Computed values

Calculations on antifluorite Li2S (+2% equibiaxial strain in (001)) with WC yield an energy relative to the unstrained cell of 3.520 meV/atom and a mean in-plane stress, positive in tension of 1.761 GPa.